Simulation summary

At the PBE0 level, a pair made of C incorporated on the O sublattice and C incorporated on the O sublattice in bixbyite In2O3 in Ia-3 (remark: C_O–C_O(+8) is lower with its parts further apart; C_O–C_O(+8) may not be converged; C_O–C_O(+6) may not be converged; a level of C_O–C_O may be missing) shows a transition level above valence band (+8/+6) of 0.73 eV.

According to r2SCAN, the (110) face of PrMn4Al8 in I4/mmm (top layer 2 Al, then 2 Al and 2 Mn) has a work function of 4.0 eV.

According to r2SCAN, the (110) face of SrZrF6 in Cmme (top layer F, then F and F) has a surface energy of 0.5 J/m2.

According to r²SCAN with HSE06 band edges, Cl on Se's site in GeIrSe in P21 (site 2a at 0.34 0.26 0.94) has a unpaired electrons (charge +1) of 0.00, a unpaired electrons (charge 0) of 1 and a unpaired electrons (charge -1) of 0.00.